Simulation summary

We ran r²SCAN on Ir-site Al at the [1-10] symmetric tilt Σ3 (111) grain boundary in CsCl-type IrAl (substituting on the most open Ir site, one antisite atom per 0.62 nm²) (remark: not checked against measurements) and found that its segregation energy from a substitutional site in bulk IrAl (negative if bound) is -1.78 eV.
When Ir substituting for Al at the metastable form of the coincidence interface of IrAl(110) with O-terminated α-quartz SiO2(0001) (substituting on the most compressed Al site, one antisite atom per 1.27 nm², matched at 10:6 surface cells, rotated by 0°, SiO2 strained by 1.4% and -0.6%) is calculated with r²SCAN (remark: not checked against measurements; an idealized interface, with no sites tried inside the SiO2; the partner has distorted; the clean interface may be only metastable; the host has moments that may be an artifact), the segregation energy from a substitutional site in bulk IrAl (negative if bound) is 1.15 eV.
When Cl substituting for Ir at the IrAl(110)/Ta-terminated WC-type TaN(0001) coincidence interface (one solute atom per 1.14 nm², matched at 9:16 surface cells, rotated by 5.9°, TaN strained by -0.4% and -4.2%) is calculated with RPBE (remark: not checked against measurements; an idealized interface, with no sites tried inside the TaN), the segregation energy from a substitutional site in bulk IrAl (negative if bound) (most stable site) is -1.64 eV.